First-principles data

HSE06 run on tetragonal Sr4As2O (space group #139) finished: calculated Eg^dir = 1.90 eV
r2SCAN run on orthorhombic P2O5 (space group #43) finished: density ρ = 2.66 g/cm^3, formation energy ΔEcp relative to the most competing phases = 7 meV/atom, cohesive energy = 5.11 eV atom⁻¹ [experiment: density 2.72 g/cm³ (O-form, orthorhombic); P4O10 (amorphous): cohesive energy 1626.8 kcal/mol (298 K, thermochemical)]
r2SCAN+rVV10 run on tetragonal AgGa4 (space group #123) finished: average volume per atom = 19.1 Å³/atom
r2SCAN+rVV10 run on TlBiSb (space group P63/mmc) finished: density ρ = 9.90 g/cm^3, formation energy ΔEcp relative to the most competing phases = 63 meV/atom, cohesive energy = 2.52 eV atom⁻¹, total DOS at the Fermi energy = 0.515 per eV per atom
r2SCAN run on Sn2O3 (space group P21/c) finished: net magnetic moment μ = 0.00 μ_B/atom
r2SCAN+rVV10 run on tetragonal KBr2Cl (space group #123) finished: density ρ = 2.56 g/cm^3, cohesive energy = 2.38 eV atom⁻¹
HSE06 run on tetragonal KMgHF2 (space group #123) finished: calculated bandgap = 7.28 eV
DD-r2SCANH with spin-orbit coupling run on monoclinic Hg2Zn2(SO4)3 (space group #15) finished: calculated bandgap = 5.39 eV